Calculated properties

Task: estimate the hybrid DFT (HSE06) result for a C-on-Al substitution complexed with a Ge-on-Al substitution (C_Al–Ge_Al) in α-Al₂O₃ (charge -1, spin 1/2, about C3 symmetry, nucleus: Al with 6 O at 1.89 to 1.94 Å, 2.95 Å from the atom with the most spin) (remark: this charge is never the stable one).
Answer: e²qQ/h of ²⁷Al 0.88 MHz, η 0.00, Voronoi spin population of the atom 0.012 electrons, atomic s spin population ρs (PAW sphere) -0.001 electrons, integrated p spin density inside the atomic PAW sphere -0.001 electrons and d-orbital spin population in the atom's PAW sphere 0.001 electrons

Q: What does PBEsol on HSE06 geometries give for a Ge-on-Al substitution complexed with a Si-on-Al substitution (Ge_Al–Si_Al) in wurtzite AlN (No. 186) (charge +1, spin 1/2, about Cs symmetry, nucleus: Al with 4 N at 1.88 to 1.90 Å, 3.16 Å from the atom with the most spin, mean of 2 alike) (remark: this charge is never the stable one; the sign means little, as η is near 1)?
A: The e²qQ/h of ²⁷Al is -2.23 MHz.